Computed values

Compound & Symmetry & Functional & Remark & Result & measured \\
\hline
MnFe$_{6}$Co & Pmm2, No. 25 & r2SCAN meta-GGA & - & mass density 7.811 g/cm^3; average nearest-neighbor distance 2.454 Å; cell length a 2.870 Å; b-axis length 4.083 Å; c 8.145 Å; mean Co-site bond distance (CN = 8) 2.468 Å & - \\
K$_{4}$Au$_{4}$SnSi & C2, No. 5 & r2SCAN meta-GGA & - & mass density 6.457 g/cm^3; average nearest-neighbor distance 2.842 Å; cell length a 10.67 Å; b-axis length 6.759 Å; c 7.897 Å; angle between the a and c axes of the conventional cell 99.98 ° & - \\
La$_{4}$Hf$_{2}$O & I4/mmm, No. 139 & r2SCAN meta-GGA & - & mass density 7.450 g/cm^3; average nearest-neighbor distance 2.746 Å; cell length a 4.979 Å; c 16.70 Å; mean Hf-site bond distance (CN = 9) 3.459 Å & - \\
CePdSi & P63/mmc & r2SCAN meta-GGA & - & mass density 7.406 g/cm^3; average nearest-neighbor distance 2.692 Å; cell length a 4.273 Å; c 7.788 Å; mean Pd-site bond distance (CN = 3) 2.467 Å & - \\
PbPdPt$_{2}$O$_{6}$ & Cmmm, No. 65 & r2SCAN meta-GGA & - & mass density 10.59 g/cm^3; average nearest-neighbor distance 2.063 Å; cell length a 7.367 Å; b-axis length 10.55 Å; c 3.228 Å; mean Pb-site bond distance (CN = 8) 2.540 Å & - \\
CaCuAs & P-62m, No. 189 & r2SCAN meta-GGA & - & mass density 5.233 g/cm^3; average nearest-neighbor distance 2.733 Å; cell length a 6.837 Å; c 4.199 Å; smallest separation between any copper atom and another atom 2.654 Å & - \\
Ni2MnFe & P4/mmm & DFT (PBEsol) & - & mass density 8.865 g/cm^3; average nearest-neighbor distance 2.457 Å & - \\
InGa$_{3}$P$_{2}$Sb$_{2}$ & Cc, No. 9 & r2SCAN meta-GGA & - & mass density 5.066 g/cm^3; average nearest-neighbor distance 2.478 Å; cell length a 14.43 Å; b-axis length 8.363 Å; c 8.358 Å; angle between the a and c axes of the conventional cell 125.1 ° & - \\
YFeIn$_{5}$ & P4/mmm, No. 123 & r2SCAN meta-GGA & not the ground state & mass density 7.442 g/cm^3; average nearest-neighbor distance 2.886 Å; cell length a 4.599 Å; c 7.583 Å; mean Fe-site bond distance (CN = 8) 2.739 Å & - \\
V3HgN2 & P63/mmc & r2SCAN meta-GGA & - & mass density 9.218 g/cm^3; average nearest-neighbor distance 2.156 Å; cell length a 2.924 Å; c 18.57 Å; mean Hg-site bond distance (CN = 12) 2.923 Å & - \\
Ca$_{2}$CoBiO$_{6}$ & C2/m, No. 12 & r2SCAN meta-GGA & - & mass density 6.188 g/cm^3; average nearest-neighbor distance 2.022 Å; cell length a 9.418 Å; b-axis length 5.496 Å; c 5.573 Å; angle between the a and c axes of the conventional cell 124.3 ° & - \\
BaFe$_{2}$Ga$_{5}$ & Immm, No. 71 & r2SCAN meta-GGA & - & mass density 6.472 g/cm^3; average nearest-neighbor distance 2.576 Å; cell length a 4.110 Å; b-axis length 7.129 Å; c 10.47 Å; mean Fe-site bond distance (CN = 7) 2.500 Å & - \\
CuScTe$_{2}$ & I-42d, No. 122 & r2SCAN meta-GGA & - & mass density 4.962 g/cm^3; average nearest-neighbor distance 2.659 Å; cell length a 6.242 Å; c 12.49 Å; mean Sc-site bond distance (CN = 4) 2.804 Å & - \\
LaIrPd & Imma, No. 74 & r2SCAN meta-GGA & - & mass density 12.53 g/cm^3; average nearest-neighbor distance 2.885 Å; cell length a 5.438 Å; b-axis length 5.473 Å; c 7.797 Å; mean Pd-site bond distance (CN = 6) 2.734 Å & - \\
RbMgP & P4/nmm, No. 129 & HSE06 hybrid DFT & - & mass density 2.907 g/cm^3; average nearest-neighbor distance 2.921 Å; cell length a 4.489 Å; c 7.980 Å; mean P-site bond distance (CN = 4) 2.637 Å & - \\
CaSnSb2O8 & C2/m & r2SCAN meta-GGA & - & mass density 5.878 g/cm^3; average nearest-neighbor distance 2.009 Å; cell length a 7.014 Å; b-axis length 6.664 Å; c 6.410 Å; angle between the a and c axes of the conventional cell 90.01 ° & - \\
Rb$_{2}$GeSe$_{2}$O$_{8}$ & R-3m, No. 166 & HSE06 hybrid DFT & - & mass density 4.289 g/cm^3; average nearest-neighbor distance 1.856 Å; cell length a 5.710 Å; c 21.78 Å; mean Ge-site bond distance (CN = 6) 2.495 Å & - \\
Na$_{2}$HgSiSSe$_{3}$ & Cm, No. 8 & HSE06 hybrid DFT & - & mass density 4.433 g/cm^3; average nearest-neighbor distance 2.409 Å; cell length a 7.795 Å; b-axis length 8.082 Å; c 6.924 Å; angle between the a and c axes of the conventional cell 111.0 ° & - \\
In$_{4}$CO$_{4}$ & Cmc2$_{1}$, No. 36 & r2SCAN meta-GGA & - & mass density 5.319 g/cm^3; average nearest-neighbor distance 2.088 Å; cell length a 6.668 Å; b-axis length 9.645 Å; c 10.39 Å; mean In-site bond distance (CN = 4) 2.113 Å & - \\
ZnIn$_{2}$SnSb$_{4}$ & Pmm2, No. 25 & r2SCAN meta-GGA & - & mass density 5.580 g/cm^3; average nearest-neighbor distance 2.746 Å & - \\
La$_{3}$Ru$_{2}$Pb$_{3}$ & C2/m, No. 12 & r2SCAN meta-GGA & - & mass density 9.538 g/cm^3; average nearest-neighbor distance 2.799 Å; cell length a 17.07 Å; b-axis length 4.910 Å; c 5.189 Å; angle between the a and c axes of the conventional cell 96.73 ° & - \\
Mg$_{6}$Co$_{2}$Ag & P-3m1, No. 164 & r2SCAN meta-GGA & - & mass density 3.828 g/cm^3; average nearest-neighbor distance 2.745 Å; cell length a 4.651 Å; c 8.603 Å; mean Co-site bond distance (CN = 14) 3.035 Å & - \\
ZrS$_{2}$ & Fd-3m, No. 227 & r2SCAN meta-GGA & - & mass density 3.608 g/cm^3; average nearest-neighbor distance 2.571 Å; cell length a 10.46 Å; mean Zr-site bond distance (CN = 6) 2.571 Å & ZrS2 (P-3m1): density 3.82 g/cm³ (pycnometry) \\
C10H6N2Se2 & P-1 & r²SCAN+D3(BJ) & - & mass density 2.050 g/cm^3; average nearest-neighbor distance 1.239 Å; b-axis length 8.458 Å; c 8.558 Å; mean first-shell distance ⟨R⟩ for the Se site 1.856 Å & - \\
Na$_{2}$ScMnO$_{4}$ & P2/m, No. 10 & r2SCAN meta-GGA & - & mass density 3.928 g/cm^3; average nearest-neighbor distance 2.091 Å; cell length a 5.241 Å; b-axis length 3.159 Å; c 5.611 Å; angle between the a and c axes of the conventional cell 107.2 ° & - \\
Zn$_{2}$Al & Immm, No. 71 & r2SCAN meta-GGA & - & mass density 5.800 g/cm^3; average nearest-neighbor distance 2.737 Å; cell length a 2.737 Å; b-axis length 3.881 Å; c 8.505 Å; mean first-shell distance ⟨R⟩ for the Zn site 2.815 Å & - \\
In$_{4}$S$_{4}$SeTe & C2/m, No. 12 & DFT (PBEsol) & - & mass density 5.794 g/cm^3; average nearest-neighbor distance 2.693 Å; cell length a 10.95 Å; b-axis length 4.383 Å; c 10.86 Å; angle between the a and c axes of the conventional cell 119.1 ° & - \\
Y$_{4}$PSe$_{2}$Te & P2/m, No. 10 & r2SCAN meta-GGA & - & mass density 5.558 g/cm^3; average nearest-neighbor distance 2.855 Å; cell length a 7.102 Å; b-axis length 4.109 Å; c 7.286 Å; angle between the a and c axes of the conventional cell 109.2 ° & - \\
Pb2SnHf3O9 & P4/mmm & r2SCAN meta-GGA & - & mass density 9.636 g/cm^3; average nearest-neighbor distance 2.226 Å; cell length a 4.114 Å; c 12.34 Å; mean Hf-site bond distance (CN = 6) 2.057 Å & - \\
Kr & Fm-3m, No. 225 & HSE06+D3 & - & mass density 2.520 g/cm^3 & Kr (solid, Fm-3m): density 3.09 g/cm³ (solidified gas) \\
YOI & R-3m, No. 166 & HSE06+D3 & - & mass density 5.425 g/cm^3; average nearest-neighbor distance 2.533 Å; cell length a 3.890 Å; c 32.48 Å; mean I-site bond distance (CN = 3) 3.121 Å & - \\
Cu6SnGe & P4/mmm & r2SCAN meta-GGA & - & mass density 9.000 g/cm^3; average nearest-neighbor distance 2.602 Å; cell length a 3.767 Å; c 7.444 Å; mean Sn-site bond distance (CN = 12) 2.699 Å & - \\